Computed values

| Crystal | Space group | Theory | Result |
|---|---|---|---|
| CoNiSb | P4/nmm | r2SCAN | Sb 5p electron count per atom (filled states) 3.7; EF-referenced center of mass of the occupied Sb 5p partial DOS -4.00 eV |
| dichloroquinacridone | P-1 | r2SCAN+rVV10 | energy above the hull (EAH) 244 meV per atom; atomization energy per atom 5.57 eV per atom; ρ 1.79 g/cm^3 |